Calculated properties

PBEsol predicts that Al6Ni2PtRh3 in P4mm has an electronic DOS in a window of about ±0.4 eV centered on the Fermi energy of 0.391 states/eV per atom.
LDA gives ruthenium tribromide (RuBr3) in P63/mcm (+2.4% (0001) biaxial strain, out-of-plane dimension fixed) an electronic DOS in a window of about ±0.2 eV centered on the Fermi energy of 0.684 states/eV per atom, an E_strained − E_unstrained of 5.271 meV/atom and an average of the two in-plane principal stresses (tension taken as positive) of 1.323 GPa.
PBEsol predicts that alpha-germanium monotelluride in R3m (biaxially strained by +1.5% in the (0001) plane) has a computed energy band gap of 0.61 eV. When unstrained GeTe (R3m) is measured, the optical gap is 0.8 eV (crystalline, approximate absorption edge, probably Burstein-shifted above the true gap).
PET-OMat-S (machine-learned potential) predicts that As4Cu6K3Na3 in Cm (biaxially strained by -2.25% in the (001) plane) has a mean atomic volume of 22.5 Å3/atom.
PBE predicts that In2Ga2SeTe3 in Fmm2 (+1.2% biaxial strain in the (001) plane) has an E_strained − E_unstrained of 1.226 meV/atom and an average of the two in-plane principal stresses (tension taken as positive) of 0.576 GPa.
HSE06@PBE predicts that GeHf2O8Si in I-4m2 (+1.5% [110]/[001] shear strain) has a computed energy band gap of 6.80 eV.
PBE gives MnRu4 in R-3m an E_form of 0.15 eV/atom.
PBE predicts that MoNbS8V2 in Pmmm has a D_calc of 4.061 g cm⁻³, an average distance from each atom to its closest neighbor of 2.352 angstrom, a lattice parameter a of 3.251 angstrom, a b-axis lattice constant of 8.260 angstrom, a c-axis length of 8.332 angstrom and an average distance from the S site to its 3 nearest neighbors of 2.386 angstrom.